First-principles data

[DFT (r2SCAN)] InAlAg2Se4 [Pm], SL with (m, n) = (1, 1): heat of formation = -0.54 eV atom⁻¹
[DFT (r2SCAN)] Co2TiHfB6 [C2/m], SL with (m, n) = (2, 2): heat of formation = -0.70 eV atom⁻¹